DFT results

- dissociative electron attachment to gas-phase Pt(O₂CH) giving O₂CH⁻ and Pt: ωB97M-V//ωB97X-D3(BJ) (remark: not checked against measurements; a ground state's spin is unsure) thermochemical threshold energy at 0 K -0.37 eV
- gas-phase dissociative electron attachment e⁻ + ZnMe2(NMe3) → ZnMe(NMe3) + CH3⁻: B2GP-PLYP-D3(BJ)//ωB97X-D3(BJ) (remark: not checked against measurements) thermochemical threshold energy at 0 K 3.15 eV
- electron-impact ion-pair formation from gas-phase CuCl(N₂) giving Cu(N₂)⁺ and Cl⁻: CCSD(T)//ωB97X-D3(BJ) (remark: not checked against measurements) thermochemical threshold energy at 0 K 8.04 eV
- gas-phase ion-pair dissociation e⁻ + C₂F₅CH₂OH → CF₃CF₂CH₂O⁺ (rearranged) + H⁻ + e⁻, parent molecule: 2,2,3,3,3-pentafluoro-1-propanol: r²SCAN-D4//ωB97X-D3(BJ) (remark: not checked against measurements) thermochemical threshold energy at 0 K 11.50 eV
- gas-phase dissociative ionization e⁻ + Mo(EtCp)(CO) → Mo(CO)⁺ + EtCp + 2 e⁻: B2GP-PLYP-D3(BJ)//ωB97X-D3(BJ) (remark: not checked against measurements; spin-contaminated) thermochemical threshold energy at 0 K 10.83 eV
- gas-phase dissociative ionization e⁻ + dmae → (CH3)2NCH2CH2 + O⁺ + 2 e⁻, parent molecule: 2-dimethylaminoethoxyl radical: B2GP-PLYP-D3(BJ)//ωB97X-D3(BJ) (remark: not checked against measurements) thermochemical threshold energy at 0 K 17.46 eV
- gas-phase DEA channel GeH₂(PH₃) + e⁻ → GeH₂⁻ + PH₃: CCSD(T)//ωB97X-D3(BJ) (remark: not checked against measurements) thermochemical threshold energy at 0 K -0.27 eV
- gas-phase dissociative ionization e⁻ + SiCl3(OiPr) → SiCl3 + OiPr⁺ (rearranged) + 2 e⁻: ωB97M-V//ωB97X-D3(BJ) (remark: not checked against measurements) thermochemical threshold energy at 0 K 10.71 eV
- gas-phase dissociative electron attachment e⁻ + Ti(NHMe)(OMe)3 → Ti(OMe)3 + NHMe⁻: B2GP-PLYP-D3(BJ)//ωB97X-D3(BJ) (remark: not checked against measurements) thermochemical threshold energy at 0 K 2.93 eV
- gas-phase dissociative ionization e⁻ + Mo(NtBu)2Br → Mo(NtBu)Br + NtBu⁺ (rearranged) + 2 e⁻: PBE0-D3(BJ)//ωB97X-D3(BJ) (remark: not checked against measurements) thermochemical threshold energy at 0 K 10.21 eV
- gas-phase DEA channel Rh(SiH₃)(CO)₄ + e⁻ → Rh(CO)₄⁻ + SiH₃: B2GP-PLYP-D3(BJ)//ωB97X-D3(BJ) (remark: not checked against measurements) thermochemical threshold energy at 0 K -0.25 eV
- the gas-phase dissociative ionization e⁻ + IrOCl4 → IrCl4 + O⁺ + 2 e⁻: r²SCAN-D4//ωB97X-D3(BJ) (remark: not checked against measurements) thermochemical threshold energy at 0 K 17.00 eV
- gas-phase dissociative ionization e⁻ + SiH2(py) → SiH2 + pyridine⁺ + 2 e⁻, py: pyridine: B2GP-PLYP-D3(BJ)//ωB97X-D3(BJ) (remark: not checked against measurements) thermochemical threshold energy at 0 K 10.45 eV
- dissociative attachment process e + SF₃Br → F + SF₂Br⁻ in the gas phase: ωB97M-V//ωB97X-D3(BJ) (remark: not checked against measurements) thermochemical threshold energy at 0 K 0.15 eV
- the gas-phase dissociative ionization e⁻ + GaMe3(C2H4) → GaMe2(C2H4)⁺ + CH3 + 2 e⁻: ωB97M-V//ωB97X-D3(BJ) (remark: not checked against measurements) thermochemical threshold energy at 0 K 8.61 eV
- gas-phase dissociative electron attachment e⁻ + HfCpH3 → HfCpH2⁻ + H: PBE0-D3(BJ)//ωB97X-D3(BJ) (remark: not checked against measurements; a ground state's spin is unsure) thermochemical threshold energy at 0 K 2.84 eV
- the gas-phase dissociative ionization e⁻ + RhCp(NMe3) → Rh(NMe3) + Cp⁺ + 2 e⁻: r²SCAN-D4//ωB97X-D3(BJ) (remark: not checked against measurements) thermochemical threshold energy at 0 K 11.74 eV
- electron-impact ion-pair formation from gas-phase GeOBr giving GeO⁺ and Br⁻: PBE0-D3(BJ)//ωB97X-D3(BJ) (remark: not checked against measurements) thermochemical threshold energy at 0 K 8.55 eV
- the gas-phase ion-pair formation e⁻ + Pd(acac) → Pd⁺ + acac⁻ + e⁻, acac: acetylacetonato: r²SCAN-D4//ωB97X-D3(BJ) (remark: not checked against measurements) thermochemical threshold energy at 0 K 8.64 eV
- CClBrI + Br⁺ + 2e⁻ channel in the electron ionization of gas-phase CClBr₂I: r²SCAN-D4//ωB97X-D3(BJ) thermochemical threshold energy at 0 K 13.87 eV
- gas-phase dissociative ionization e⁻ + HfEt(NMe2)3 → Hf(NMe2)3⁺ + C2H5 + 2 e⁻: r²SCAN-D4//ωB97X-D3(BJ) (remark: not checked against measurements) thermochemical threshold energy at 0 K 8.19 eV
- gas-phase dissociative electron attachment e⁻ + MoO2EtCl → MoO2Cl + C2H5⁻: r²SCAN-D4//ωB97X-D3(BJ) (remark: not checked against measurements) thermochemical threshold energy at 0 K 3.21 eV
- gas-phase electron-impact dissociative ionization VI + e⁻ → V⁺ + I + 2e⁻: ωB97M-V//ωB97X-D3(BJ) (remark: not checked against measurements; includes a large, rough spin-orbit shift) thermochemical threshold energy at 0 K 9.52 eV
- gas-phase dissociative electron attachment e⁻ + GaMe2(iBu) → GaMe(iBu)⁻ + CH3: ωB97M-V//ωB97X-D3(BJ) (remark: not checked against measurements) thermochemical threshold energy at 0 K 2.16 eV
- e + AgI → Ag+ + I- + e (ion-pair production, gas phase): r²SCAN-D4//ωB97X-D3(BJ) (remark: not checked against measurements) thermochemical threshold energy at 0 K 7.21 eV
- ionizing electron–Bi(OH)₃ collision in the gas phase that yields the Bi(OH)₂ cation, a neutral OH fragment and 2 free electrons: B2GP-PLYP-D3(BJ)//ωB97X-D3(BJ) (remark: not checked against measurements) thermochemical threshold energy at 0 K 10.82 eV
- gas-phase DEA channel MoCl₂(CO)₂ + e⁻ → MoCl₂(CO)⁻ + CO: r²SCAN-D4//ωB97X-D3(BJ) (remark: not checked against measurements) thermochemical threshold energy at 0 K -0.37 eV
- ionizing collision of an electron with a free GaS molecule yielding Ga + S⁺ + 2e: PBE0-D3(BJ)//ωB97X-D3(BJ) (remark: not checked against measurements) thermochemical threshold energy at 0 K 14.01 eV
- the gas-phase dissociative ionization e⁻ + MoCl4Br → MoCl4 + Br⁺ + 2 e⁻: r²SCAN-D4//ωB97X-D3(BJ) (remark: not checked against measurements) thermochemical threshold energy at 0 K 13.32 eV
- gas-phase dissociative ionization e⁻ + HCOOMe → OCH3⁺ (rearranged) + HCO + 2 e⁻, parent molecule: methyl formate: PBE0-D3(BJ)//ωB97X-D3(BJ) thermochemical threshold energy at 0 K 11.51 eV
- gas-phase dissociative electron attachment e⁻ + Ru(allyl)Br(CO)2 → RuBr(CO)2⁻ + allyl: r²SCAN-D4//ωB97X-D3(BJ) (remark: not checked against measurements) thermochemical threshold energy at 0 K -0.53 eV
- electron-impact ion-pair formation from gas-phase TiCl₃Br giving TiCl₃⁺ and Br⁻: CCSD(T)//ωB97X-D3(BJ) (remark: not checked against measurements; some of this molecule's thresholds have a large triples correction) thermochemical threshold energy at 0 K 8.89 eV